Simulation summary

[r2SCAN+SOC] monoclinic ScHf5C6 (space group C2/m), (010) face, 14.7 Å thin film: DOS within ~0.2 eV of E_F = 0.291 states/eV per atom